DFT results

## ScFeIrRh (space group F-43m), neutral Ir vacancy, 32-atom cell, from the pure elements
r2SCAN meta-GGA results
defect formation energy: 1.4 eV

## Sc3Ge4 (space group Cmcm), neutral Ge-on-Sc antisite (8-fold site), 42-atom cell, Sc-rich
PET-OMAD-S (machine-learned potential) results
defect formation energy: 4.6 eV

## ScRhCuSi2 (space group I-4m2), neutral Cu-on-Rh antisite, 25-atom cell, from the pure elements
HSE06 hybrid DFT results
remark: doubtful: it includes the strain energy of another functional's geometry
defect formation energy: 1.4 eV

## rhombohedral AsGa3InP3 (space group R3m, no. 160), neutral V_Ga (site 1 of 3), 32-site supercell, all Δμ = 0 relative to the elemental phases
PET-OMAD-S (machine-learned potential) results
defect formation energy: 1.7 eV

## orthorhombic InOSr3 (space group Pmma, no. 51), neutral V_In, 30-site supercell, all Δμ = 0 relative to the elemental phases
r2SCAN meta-GGA results
defect formation energy: 1.4 eV

## Cd3ZnSSe3 (space group Amm2), neutral Se vacancy (next to 3 Cd and 1 Zn), 32-atom cell, from the pure elements
r2SCAN meta-GGA results
defect formation energy: 2.9 eV

## Rh7In (space group Fm-3m), neutral Rh vacancy (next to 12 Rh), 32-atom cell, In-rich
DFT (PBEsol) results
defect formation energy: 2.6 eV

## tetragonal CaF8LiU (space group I-4, no. 82), neutral H_i, 33-site supercell, all Δμ = 0 relative to the elemental phases
BEEF-vdW results
remark: doubtful: it includes the strain energy of another functional's geometry
defect formation energy: -0.5 eV

## monoclinic AlN2Sc (space group P2/m, no. 10), neutral V_Sc (site 2 of 3), 32-site supercell, all Δμ = 0 relative to the elemental phases
r2SCAN meta-GGA results
defect formation energy: 9.7 eV

## Sc4AsS3 (space group I4/mmm), neutral S vacancy (site 1 of 2), 32-atom cell, from the pure elements
r2SCAN meta-GGA results
defect formation energy: 4.5 eV

## hexagonal Ca3In2Mg3 (space group P-62m, no. 189), neutral V_In, 24-site supercell, all Δμ = 0 relative to the elemental phases
PET-OMAD-S (machine-learned potential) results
defect formation energy: 1.1 eV

## triclinic Au3Sn2Sr (space group P-1, no. 2), neutral V_Sn (7-fold site), 24-site supercell, all Δμ = 0 relative to the elemental phases
DFT (PBEsol) results
defect formation energy: 1.3 eV

## monoclinic Co2Ni5Pt5 (space group C2/m, no. 12), neutral V_Co, 36-site supercell, all Δμ = 0 relative to the elemental phases
optPBE-vdW results
remark: doubtful: it includes the strain energy of another functional's geometry
defect formation energy: 1.3 eV

## monoclinic Sc3Zr (space group C2/m, no. 12), neutral N_i, 32-atom cell, Sc-rich growth conditions
PET-OMat-S (machine-learned potential) results
defect formation energy: -3.5 eV

## TaPt9Ga2 (space group P4/mmm), neutral Pt vacancy (site 1 of 4), 24-atom cell, from the pure elements
PET-MAD-S 1.6 (machine-learned potential) results
defect formation energy: 1.8 eV

## monoclinic HfMgN4Sc2 (space group P2/m, no. 10), neutral V_Sc (site 2 of 2), 32-site supercell, all Δμ = 0 relative to the elemental phases
HSE06 hybrid DFT results
remark: doubtful: it includes the strain energy of another functional's geometry
defect formation energy: 11.5 eV

## tetragonal AgCu4Ge3La2 (space group P-4m2, no. 115), neutral V_Ge (5-fold site), 30-site supercell, all Δμ = 0 relative to the elemental phases
DFT (PBEsol) results
defect formation energy: 1.8 eV

## Y6ZnTe3S2 (space group C2/m), neutral Te interstitial, 36-atom cell, from the pure elements
r2SCAN meta-GGA results
remark: doubtful: a label or description may not fit the structure that was computed
defect formation energy: 1.3 eV

## trigonal CN5NbTi5 (space group P3m1, no. 156), neutral V_C, 48-site supercell, all Δμ = 0 relative to the elemental phases
r2SCAN meta-GGA results
defect formation energy: 1.4 eV

## monoclinic Mg2S4SeZn3 (space group Cm, no. 8), neutral V_Zn (next to 3 S and 1 Se), 30-site supercell, all Δμ = 0 relative to the elemental phases
MACE-MPA-0 (machine-learned potential) results
defect formation energy: 3.5 eV

## orthorhombic Ni8SbSn2 (space group Immm, no. 71), neutral V_Sn, 33-site supercell, all Δμ = 0 relative to the elemental phases
HSE06 hybrid DFT results
remark: doubtful: it includes the strain energy of another functional's geometry
defect formation energy: 3.8 eV

## tetragonal O2TeU2 (space group I4/mmm, no. 139), neutral V_U, 25-site supercell, all Δμ = 0 relative to the elemental phases
PET-OMat-S (machine-learned potential) results
defect formation energy: 0.2 eV

## monoclinic LaTi2Zn9 (space group C2/m, no. 12), neutral V_Zn (6-fold site), 36-site supercell, all Δμ = 0 relative to the elemental phases
HSE06 hybrid DFT results
remark: doubtful: it includes the strain energy of another functional's geometry
defect formation energy: 1.2 eV

## orthorhombic HfSr2Te4 (space group Pbam, no. 55), neutral V_Te (5-fold site), 28-site supercell, all Δμ = 0 relative to the elemental phases
DFT (PBEsol) results
defect formation energy: 3.0 eV